First-principles data

Formula	Symmetry	Case	Method	Result	experiment
La3SbS3	P2_13, no. 198	-	r²SCAN+rVV10	density 5.74 g/cm³; energy above competing phases 59 meV/atom; cohesive energy 5.72 eV/atom	-
Tl2SnCl6	Fm-3m, no. 225	-	r²SCAN+rVV10	magnetic moment 0.0 μB/atom	-
LiAlO2	P41212	ion: Li, by: interstitial, directions: 1	r²SCAN (on a learned potential's structures, which DFT didn't relax again where its forces were small, with any size correction from that potential's own relaxations)	migration barrier for interstitial Li along the easiest path 0.30 eV	-
RbCdHfF7	Cmcm	-	r2SCAN meta-GGA	density 5.28 g/cm³; energy above competing phases -4 meV/atom; cohesive energy 4.89 eV/atom	-
ScIr3C	Pm-3m	-	r2SCAN meta-GGA	formation energy -0.3 eV/atom	-
Ca2ZrS4	Imma, no. 74	-	r2SCAN meta-GGA	density 2.75 g/cm³; cohesive energy 5.17 eV/atom	-
Ti8CN4	P-4m2, no. 115	point defect He_i	r2SCAN meta-GGA	binding energy of one added He atom -3.20 eV; volume that one added He atom takes up 3.7 Å³; change of the cell's net moment with one He atom added 0.80 μB	-
NiPtAl2	Fm-3m, no. 225	-	r2SCAN meta-GGA	formation energy -0.9 eV/atom	-
RbBiCl4	P2/c, no. 13	-	r²SCAN+rVV10	volume 32 Å³/atom	-
YAu2	I4/mmm, no. 139	-	r²SCAN+rVV10	magnetic moment 0.0 μB/atom	-
Bi impurity in strained Si(001) under Br (ε = +2.6%, Δμ_Br = −0.45 eV)	-	-	VASP (PBE)	surface energy 0.717 J/m²; clearing potential -0.980 eV; mean surface stress -0.0923 N/m; distance to a phase boundary 0.48 eV; segregation energy -1.84 eV	-
CsAcTe2	Fm-3m, no. 225	-	r²SCAN+rVV10	volume 37 Å³/atom	-
Sc2O2Se	P-3m1, no. 164	-	an optimally tuned hybrid (PBE-based, with a spin-orbit correction)	computed excess of the least direct gap over the band gap, by the optimally tuned hybrid 0.78 eV	-
α-ThCl4	-	-	HSE06 hybrid DFT	computed least direct gap 5.40 eV	-
CaPtH4	I4/mcm, no. 140	-	r2SCAN meta-GGA	density 6.16 g/cm³; energy above competing phases 90 meV/atom; cohesive energy 3.33 eV/atom	-
CaAl2Si2-type BaMg2As2	-	-	HSE06 hybrid DFT	magnetic moment 0.0 μB/atom	-
NbO2Cl	P2_1/m, no. 11	-	r²SCAN+rVV10	formation energy -2.5 eV/atom	-
BaAlGe	P-6m2	-	r²SCAN+rVV10	formation energy -0.6 eV/atom	-
RhPdAs	Pnma, no. 62	-	r²SCAN+rVV10	density 10.59 g/cm³; energy above competing phases -40 meV/atom; cohesive energy 4.95 eV/atom; states at Fermi level 0.19 per eV per atom	-
RbI7	P2_1/c, no. 14	-	HSE06 hybrid DFT	computed band gap 1.5 eV	-
PdTa2S6	C2/m, no. 12	-	r²SCAN+rVV10	exfoliation energy 22.2 meV/Å²	-
3C-GaInN2 (20 µm thick, doping 2e15 cm⁻³)	-	-	PBE bands corrected to HSE06 with PBE electron-phonon scattering, in energy-diffusion and device equations	breakdown voltage 674 V	-
wurtzite GaP	P6_3mc, no. 186	-	r2SCAN meta-GGA	density 4.13 g/cm³; energy above competing phases 10 meV/atom; cohesive energy 3.63 eV/atom	GaP (F-43m): cohesive energy = 3.7 eV per atom; GaP (zincblende, F-43m): density = 4138 kg/m³ (298 K)
chalcopyrite CuAlS2	I-42d	-	HSE06+D3	computed least direct gap 3.14 eV; density 3.58 g/cm³; energy above competing phases -51 meV/atom	band gap = 3.5 eV (chalcopyrite), density = 3.45 g/cm³